Computed values

Formula, Space group, Case, Theory, Remark, Result
oxidation of the Si-Si linkage in SiHF2-SiH3 (a molecular model of silicon) in aqueous media with H2SO5 as the oxidant, -, "3 additional explicit water molecules, 1 M preassociated etchant, stepwise oxidation", ωB97M-V/SMD//B3LYP-D4, this method missed its lab check, "ΔGRC relative to isolated reactants (T = 25 °C) 25.1 kJ mol⁻¹; free energy ΔG of the reaction intermediate referenced to infinitely separated reactants (adduct, 25 °C) 48.6 kJ mol⁻¹; G(TS2) − G(separated reactants) for Si–O bond making, Si–Si and O–O bond breaking and H transfer at 25 °C 69.9 kJ mol⁻¹; relative Gibbs energy of the post-reaction complex (25 °C, separated reactants as zero) -530.7 kJ mol⁻¹"
the reaction Ni(iPr-amd)2* → Ni(CH3CH(CH3)NC(CH2)NCH(CH3)CH3)(iPr-amd)* + H* on Ni/Si-terminated NiSi(111) precovered with 7.8 Ni per nm², -, "1.54 nm² cell, iPr-amd: N,N'-diisopropylacetamidinate", RPBE//rev-vdW-DF2, "the surface itself rearranges; close to its periodic image, so may depend on the cell's size", Ea from the adsorbed reactant 0.85 eV; transition-state energy referenced to the vapour-phase reactant 0.33 eV
gas-phase silylation MoH2(EtCp)2 + SiH4 → MoH2(EtCp)(SiH3) + EtCpH, -, EtCpH: 1-ethylcyclopentadiene, r²SCAN-D4//ωB97X-D3(BJ), not checked against measurements; an atom bridges the metal and another atom in the product, enthalpy of reaction at 298 K 251.5 kJ mol⁻¹
orthorhombic (Pca2_1) Hf0.5Zr0.5O2(001) ferroelectric capacitor with O-terminated RuO2(100) electrodes at zero bias, -, "8 cation planes thick, ordered alloy, rutile RuO2 strained to fit the film, abrupt single-domain model, polarization counted from cubic fluorite, with 1 O removed for each outermost cation at its top interface", r²SCAN+rVV10, not checked against measurements; an electrode reconstructed, top-electrode voltage at which both polarization states are equally stable (to first order) -0.42 V
interstitial B at the coincidence interface of Si-terminated CoSi2(111) with Si-terminated 3C-SiC(111), -, "one solute atom per 1.10 nm², matched at 9:13 surface cells, rotated by 13.9°, SiC strained by 1.5% and 1.5%", r²SCAN, "not checked against measurements; an idealized interface, with no sites tried inside the SiC; it's nearly two separate defects in one place; on the faces it's nearly two separate defects", "free-surface segregation energy from its most stable form, which pushes one Co off its site into an interstice, in bulk CoSi2 (negative if bound) (solute on the CoSi2 fracture surface) -0.97 eV"
α-quartz GeO2, "P3121, No. 152", "P atom occupying a Ge lattice site complexed with an Al atom occupying a Ge lattice site, charge +1, spin 1/2, about C1 symmetry, nucleus: O with 1 Al at 1.71 Å and 1 Ge at 1.73 Å, 2.7 Å from the atom with the most spin", HSE06, "HSE06, which gave the structure, may spread the hole too far", atomic p spin population ρp (PAW sphere) 0.096 electrons
alpha-quartz SiO2, P3221, "S on O's site next to interstitial F, charge 0, spin 1/2, about C1 symmetry, nucleus: F with 1 Si at 1.60 Å, part of the defect, 4.23 Å from the atom with the most spin", HSE06, in a test radical the isotropic part was over 25% off the all-electron value, Fermi contact hyperfine constant for ¹⁹F 1.00 MHz; anisotropic ¹⁹F hyperfine constant b (A∥ = a + 2b) 1.80 MHz
reaction Ni(CH2CHCH2)(Cp)* → Ni(cyclo[CCHCHCHCH])(CH2CHCH2)* + H* on Ni-terminated δ-Ni2Si(100) (axes b < a < c) precovered with 5.7 CH3 per nm², -, slab cell with a surface area of 1.05 nm², harmonic transition-state theory on r²SCAN+rVV10//rev-vdW-DF2, "the same calculation in rev-vdW-DF2 missed its lab check on clean surfaces' barriers; the layer rearranges into a higher form than its reference, and a lower one may exist; the barrier may be too low, as DFT didn't follow the whole path; any barrier to entering the layer is left out; may be too fast, as any rise to the separated fragments isn't counted", decadic logarithm of the reactive sticking coefficient at 300 °C in the absence of blocking by the layer -2.7
thermal Co ALD on Co(0001) with Co(tmeda)Cl2 as the precursor and O3 as the co-reactant, -, "doses: 10 Pa for 2 s then 100 Pa for 10 s, with 5 s purges, tmeda: tetramethylethylenediamine", a mean-field microkinetic model on optB88-vdW//rev-vdW-DF2 (worse than guessing on published processes), "this model missed its lab check; the model has no sink for the precursor's carbon, so any that stays limits growth; no growth of Co, with solid Co3O4 favoured; that may be false, as this functional puts deposition too far uphill", net number of Co atoms deposited per unit area per cycle at 100 °C 0.00 atoms/nm²; net number of Co atoms deposited per unit area per cycle at 300 °C 0.00 atoms/nm²; net number of Co atoms deposited per unit area per cycle at 400 °C 0.00 atoms/nm²
aqueous cleavage of the Si-O bond of Si(OH)2-O in the ring Si(OH)2O(SiH2O)3 (a cluster model of SiO2) by HF with H3PO4, -, "3 additional explicit water molecules, 1 M preassociated etchant, associative pathway", LC-ωPBE-D3(BJ)/SMD//B3LYP-D4, "this method missed its lab check; in ωB97M-V/SMD it lies below a neighboring minimum, so is no barrier from that side", "ΔG‡ of the second TS (Si–O scission with H transfer, 25 °C) measured from the separated reactants 41.0 kJ mol⁻¹"
α-GaN, -, "Cd atom occupying a Ga lattice site complexed with a Cd atom occupying a Ga lattice site, charge -1, spin 1/2, about Cs symmetry, nucleus: Ga with 4 N at 1.92 to 1.96 Å, 5.04 Å from the atom with the most spin, mean of 2 alike", HSE06, -, ⁶⁹Ga quadrupolar coupling constant CQ -6.71 MHz; η_EFG 0.58; N↑ − N↓ in the atom's Voronoi cell 0.001 electrons; d-orbital spin population in the atom's PAW sphere 0.001 electrons
monoclinic HfO2, -, "W atom occupying a Hf lattice site complexed with a Si atom occupying a Hf lattice site, total spin moment of 2 μB in the 0 charge state and 1 μB in the -1 charge state, with a metastable structure in the -1 charge state", r²SCAN + one-dimensional multiphonon theory with HSE06 coupling, "from an extrapolated curve; near or past the s-wave limit, so it only shows fast capture; such values missed their lab check badly, and real capture can be far faster", "electron capture cross-section σn at 300 K via direct multiphonon emission, defect charge q = 0 before capture 1.9e-14 cm²"